{"compound": "NiBaO3", "space_group": "Pm-3m", "method": "DFT-r2SCAN", "remark": "doubtful", "magnetization M [μB/atom]": 0.3}
{"compound": "VW2Te4Se2", "space_group": "P3m1", "method": "MS-PBEl", "magnetization M [μB/atom]": 0.1}